First-principles data

r2SCAN meta-GGA predicts that the complex formed by carbon at the oxygen position and magnesium at the zirconium position in monoclinic O2Zr (charge 0, at a 3-fold site of O, C1 symmetry, atom: the defect's C, with 1 O, 3 Zr and 1 Mg as neighbours) has an on-site force constant along the stiffest axis (all other atoms fixed) of 41.9 eV/Å², an on-site IFC (intermediate axis, other atoms fixed) of 7.94 eV/Å² and a smallest eigenvalue of the on-site force-constant matrix with all other atoms held fixed of 4.98 eV/Å².
r2SCAN meta-GGA predicts that chlorine at the carbon position in 4H-CSi (4H polytype, charge +3, C3v symmetry, atom: the defect's Cl, with 4 Si as neighbours) has an on-site force constant along the stiffest axis (all other atoms fixed) of 11.4 eV/Å², an on-site IFC (intermediate axis, other atoms fixed) of 11.3 eV/Å² and a smallest eigenvalue of the on-site force-constant matrix with all other atoms held fixed of 11.2 eV/Å².
r2SCAN meta-GGA predicts that beryllium at the aluminum position in alpha-Al2O3 [R-3c] (charge -1, C3 symmetry, atom: the defect's Be, with 3 O as neighbours) has an on-site force constant along the stiffest axis (all other atoms fixed) of 16.4 eV/Å², an on-site IFC (intermediate axis, other atoms fixed) of 16.3 eV/Å² and a smallest eigenvalue of the on-site force-constant matrix with all other atoms held fixed of 4.71 eV/Å².
r2SCAN meta-GGA gives the complex formed by silicon at the hafnium position and interstitial oxygen in polar orthorhombic HfO2 [Pca2_1] (charge -2, at a 3-fold site of O, C1 symmetry, atom: the defect's O, with 1 Si, 2 Hf and 6 O as neighbours) an on-site force constant along the stiffest axis (all other atoms fixed) of 31.8 eV/Å², an on-site IFC (intermediate axis, other atoms fixed) of 18.6 eV/Å² and a smallest eigenvalue of the on-site force-constant matrix with all other atoms held fixed of 7.12 eV/Å².